With r2SCAN+D3(BJ)-ATM, we obtain for Ag2TeI4 (I4/m) a calculated smallest direct gap of 1.802 eV.

With r2SCAN+D3(BJ)-ATM, we obtain for TiNb3Cu2Al6 (R3m) a formation energy of -0.47 eV per atom.

Calculations on ScV2N (Cmmm) with HSE06 hybrid DFT yield a lowest optical phonon at the zone centre (negative if imaginary) of 222.4 cm⁻¹.

Calculations on MoFe4 (I4/m) with MACE-MPA-0 (machine-learned potential) yield a formation energy of 0.07 eV per atom.

Calculations on LaNiAl (P4/nmm) with HSE06 hybrid DFT (remark: doubtful: it includes the strain energy of another functional's geometry) yield a formation energy of -0.48 eV per atom.

Calculations on half-Heusler TiRhSb with DFT (PBEsol) yield a volume of 18.6 Å³ per atom.

Calculations on InGa4P5 (I-4m2) with DFT (PBEsol) yield a mean electron effective mass of 0.16 electron masses.

Calculations on RbScSnBr6 (P312) with DFT-LDA (remark: doubtful) yield a hole mass (harmonic mean over directions) of 4.644 m_e.